Calculations on ZrRuRhGa (space group F-43m) with GGA-PBEsol yield a ħω_p (directional average) of 1.677 eV, an orientationally averaged ρλ figure of merit of 86.43 10⁻¹⁶ Ω m², a ν (Hill average) of 0.303, a polycrystalline P-wave velocity of 5.802 km/s, an aggregate shear-wave velocity V$_{S}$ of 3.083 km/s and an elastic-constant Debye temperature T$_{D}$ of 414.9 K.
With r²SCAN, we obtain for Au$_{5}$Ti (space group P$\bar{6}$2m) a ħω_p (directional average) of 4.548 eV, a Drude plasma frequency for light polarized in the basal plane of 4.431 eV, an unscreened plasma frequency along c of 4.774 eV, an orientationally averaged ρλ figure of merit of 11.44 10⁻¹⁶ Ω m², a (ρλ)_ab of 12.72 10⁻¹⁶ Ω m² and a ρ$_{0λ}$ along c of 9.533 10⁻¹⁶ Ω m².
Calculations on AlCu$_{3}$ (space group R$\bar{3}$m) with GGA-PBEsol yield a ħω_p (directional average) of 6.995 eV, a Drude plasma frequency for light polarized in the basal plane of 6.747 eV, an unscreened plasma frequency along c of 7.465 eV, an orientationally averaged ρλ figure of merit of 9.354 10⁻¹⁶ Ω m², a (ρλ)_ab of 9.428 10⁻¹⁶ Ω m² and a ρ$_{0λ}$ along c of 9.211 10⁻¹⁶ Ω m².
With r²SCAN, we obtain for TiAl3-type Ga$_{3}$Nb (+1.6% [001] uniaxial strain, lateral dimensions fixed) (remark: doubtful) a ħω_p (directional average) of 2.159 eV and an unscreened plasma frequency along c of 2.343 eV.
With r²SCAN, we obtain for Cd$_{2}$Ru (space group P4/mmm) (at the lattice parameters of RuIn$_{2}$) a ħω_p (directional average) of 4.854 eV, a Drude plasma frequency for light polarized in the basal plane of 4.825 eV, an unscreened plasma frequency along c of 4.910 eV, an orientationally averaged ρλ figure of merit of 10.92 10⁻¹⁶ Ω m², a (ρλ)_ab of 11.13 10⁻¹⁶ Ω m² and a ρ$_{0λ}$ along c of 10.52 10⁻¹⁶ Ω m².
Calculations on Rh$_{3}$Zr$_{2}$Y (space group P4/mmm) with r²SCAN yield a ħω_p (directional average) of 5.216 eV, a Drude plasma frequency for light polarized in the basal plane of 5.356 eV, an unscreened plasma frequency along c of 4.925 eV, an orientationally averaged ρλ figure of merit of 9.413 10⁻¹⁶ Ω m², a (ρλ)_ab of 9.023 10⁻¹⁶ Ω m² and a ρ$_{0λ}$ along c of 10.30 10⁻¹⁶ Ω m².
Calculations on Cu3Au-type Au$_{3}$Pd with r²SCAN yield a ħω_p (directional average) of 7.274 eV, an orientationally averaged ρλ figure of merit of 9.964 10⁻¹⁶ Ω m² and an energy relative to the Pmm2 phase of -31.59 meV/atom.
Calculations on Al$_{5}$Cu (space group P4/mmm) with GGA-PBEsol yield a ħω_p (directional average) of 9.976 eV, a Drude plasma frequency for light polarized in the basal plane of 10.36 eV, an unscreened plasma frequency along c of 9.151 eV, an orientationally averaged ρλ figure of merit of 6.388 10⁻¹⁶ Ω m², a (ρλ)_ab of 6.043 10⁻¹⁶ Ω m² and a ρ$_{0λ}$ along c of 7.213 10⁻¹⁶ Ω m².
Calculations on Zn$_{2}$SrBaSiGe (space group P3m1) with r²SCAN (remark: doubtful) yield a ħω_p (directional average) of 1.894 eV and a ρ$_{0λ}$ along c of 171.6 10⁻¹⁶ Ω m².
Calculations on SnPdCa$_{2}$ (space group P4/mmm) with r²SCAN yield a ħω_p (directional average) of 5.443 eV, a Drude plasma frequency for light polarized in the basal plane of 6.280 eV, an unscreened plasma frequency along c of 3.162 eV, an orientationally averaged ρλ figure of merit of 16.40 10⁻¹⁶ Ω m², a (ρλ)_ab of 12.51 10⁻¹⁶ Ω m² and a ρ$_{0λ}$ along c of 43.40 10⁻¹⁶ Ω m².
Calculations on Au$_{5}$Ca (space group F$\bar{4}$3m) (at the lattice parameters of SrAu$_{5}$) with r²SCAN yield a ħω_p (directional average) of 4.487 eV and an orientationally averaged ρλ figure of merit of 20.29 10⁻¹⁶ Ω m².
With GGA-PBEsol, we obtain for TiZr$_{3}$C (space group Pm$\bar{3}$m) a ħω_p (directional average) of 3.705 eV, an orientationally averaged ρλ figure of merit of 10.69 10⁻¹⁶ Ω m², a ν (Hill average) of 0.284, a polycrystalline P-wave velocity of 6.212 km/s, an aggregate shear-wave velocity V$_{S}$ of 3.411 km/s and an elastic-constant Debye temperature T$_{D}$ of 428.6 K.
Calculations on ZrNiSn (space group P63mc) (on the lattice of ZrPdSn) with GGA-PBEsol (remark: doubtful) yield a ħω_p (directional average) of 1.530 eV, an unscreened plasma frequency along c of 1.084 eV and a ρ$_{0λ}$ along c of 101.1 10⁻¹⁶ Ω m².
Calculations on Rh$_{3}$MgB (space group Pm$\bar{3}$m) with GGA-PBEsol yield a ħω_p (directional average) of 4.499 eV, an orientationally averaged ρλ figure of merit of 9.841 10⁻¹⁶ Ω m², a ν (Hill average) of 0.270, a polycrystalline P-wave velocity of 6.320 km/s, an aggregate shear-wave velocity V$_{S}$ of 3.546 km/s and an elastic-constant Debye temperature T$_{D}$ of 495.4 K.
Calculations on Ga$_{2}$InGe (space group Pmmm) with r²SCAN yield a ħω_p (directional average) of 9.092 eV and an orientationally averaged ρλ figure of merit of 8.037 10⁻¹⁶ Ω m².
With GGA-PBEsol, we obtain for AlSr (space group Pm$\bar{3}$m) a ħω_p (directional average) of 5.193 eV and an orientationally averaged ρλ figure of merit of 13.37 10⁻¹⁶ Ω m².
Calculations on Zn$_{2}$In (space group I4/mmm) with GGA-PBEsol yield a ħω_p (directional average) of 11.02 eV, a Drude plasma frequency for light polarized in the basal plane of 11.24 eV, an unscreened plasma frequency along c of 10.57 eV, an orientationally averaged ρλ figure of merit of 6.618 10⁻¹⁶ Ω m², a (ρλ)_ab of 6.367 10⁻¹⁶ Ω m² and a ρ$_{0λ}$ along c of 7.184 10⁻¹⁶ Ω m².
With r²SCAN, we obtain for ZnMgBa (space group P4/nmm) a ħω_p (directional average) of 4.081 eV, a Drude plasma frequency for light polarized in the basal plane of 4.812 eV, an unscreened plasma frequency along c of 1.911 eV, an orientationally averaged ρλ figure of merit of 16.87 10⁻¹⁶ Ω m², a (ρλ)_ab of 12.16 10⁻¹⁶ Ω m² and a ρ$_{0λ}$ along c of 74.80 10⁻¹⁶ Ω m².
Calculations on SnInAu$_{2}$ (space group R3m) with GGA-PBEsol yield a ħω_p (directional average) of 7.205 eV, a Drude plasma frequency for light polarized in the basal plane of 7.313 eV, an unscreened plasma frequency along c of 6.982 eV, an orientationally averaged ρλ figure of merit of 10.69 10⁻¹⁶ Ω m², a (ρλ)_ab of 10.43 10⁻¹⁶ Ω m² and a ρ$_{0λ}$ along c of 11.24 10⁻¹⁶ Ω m².
With r²SCAN, we obtain for NbRhCu4 (space group F-43m) a ħω_p (directional average) of 2.175 eV and an orientationally averaged ρλ figure of merit of 41.41 10⁻¹⁶ Ω m².
With r²SCAN, we obtain for AlVZr$_{2}$N$_{2}$ (space group Imm2) (at the lattice parameters of Ti$_{2}$VAlN$_{2}$) a ħω_p (directional average) of 3.332 eV and an orientationally averaged ρλ figure of merit of 13.49 10⁻¹⁶ Ω m².
With GGA-PBEsol, we obtain for W$_{3}$Nb$_{2}$Ta (space group Amm2) (remark: doubtful) a ħω_p (directional average) of 7.165 eV.
With GGA-PBEsol, we obtain for SnAlAg$_{2}$ (space group P4/mmm) a ħω_p (directional average) of 8.442 eV, a Drude plasma frequency for light polarized in the basal plane of 8.653 eV, an unscreened plasma frequency along c of 8.005 eV, an orientationally averaged ρλ figure of merit of 8.917 10⁻¹⁶ Ω m², a (ρλ)_ab of 8.292 10⁻¹⁶ Ω m² and a ρ$_{0λ}$ along c of 10.50 10⁻¹⁶ Ω m².
With GGA-PBEsol, we obtain for MgBa$_{3}$N (space group Pm$\bar{3}$m) a ħω_p (directional average) of 3.164 eV, an orientationally averaged ρλ figure of merit of 19.34 10⁻¹⁶ Ω m², a ν (Hill average) of 0.256, a polycrystalline P-wave velocity of 3.421 km/s, an aggregate shear-wave velocity V$_{S}$ of 1.959 km/s and an elastic-constant Debye temperature T$_{D}$ of 198.8 K.
With GGA-PBEsol, we obtain for AlAg$_{3}$ (space group Pmm2) a ħω_p (directional average) of 7.551 eV and an orientationally averaged ρλ figure of merit of 9.503 10⁻¹⁶ Ω m².
With r²SCAN, we obtain for PdCa$_{3}$Ba (space group Pm$\bar{3}$m) a ħω_p (directional average) of 2.687 eV and an orientationally averaged ρλ figure of merit of 24.48 10⁻¹⁶ Ω m².
Calculations on NaSrBa$_{2}$ (space group F$\bar{4}$3m) with GGA-PBEsol yield a ħω_p (directional average) of 2.764 eV, an orientationally averaged ρλ figure of merit of 20.20 10⁻¹⁶ Ω m² and a ν (Hill average) of 0.335.
Calculations on IrCu3 (space group Pm-3m) with GGA-PBEsol yield a ħω_p (directional average) of 5.180 eV, an orientationally averaged ρλ figure of merit of 8.278 10⁻¹⁶ Ω m², a ν (Hill average) of 0.362, a polycrystalline P-wave velocity of 4.835 km/s, an aggregate shear-wave velocity V$_{S}$ of 2.251 km/s and an elastic-constant Debye temperature T$_{D}$ of 328.9 K.
Calculations on AlIn (space group Pmmn) with GGA-PBEsol yield a ħω_p (directional average) of 9.546 eV and an orientationally averaged ρλ figure of merit of 6.987 10⁻¹⁶ Ω m².
Calculations on TaMoW2 (space group Fm-3m) with GGA-PBEsol yield a ħω_p (directional average) of 7.277 eV, an orientationally averaged ρλ figure of merit of 8.486 10⁻¹⁶ Ω m², a ν (Hill average) of 0.313, a polycrystalline P-wave velocity of 5.160 km/s, an aggregate shear-wave velocity V$_{S}$ of 2.692 km/s and an elastic-constant Debye temperature T$_{D}$ of 355.9 K.
With r²SCAN, we obtain for CuLaGe$_{2}$ (space group R$\bar{3}$m) (remark: doubtful) a ħω_p (directional average) of 2.884 eV, a Drude plasma frequency for light polarized in the basal plane of 3.159 eV and an unscreened plasma frequency along c of 2.236 eV.
Calculations on Ta$_{3}$MgC (space group Pm$\bar{3}$m) with GGA-PBEsol yield a ħω_p (directional average) of 3.532 eV, an orientationally averaged ρλ figure of merit of 10.80 10⁻¹⁶ Ω m², a ν (Hill average) of 0.455, a polycrystalline P-wave velocity of 4.284 km/s, an aggregate shear-wave velocity V$_{S}$ of 1.228 km/s and an elastic-constant Debye temperature T$_{D}$ of 165.9 K.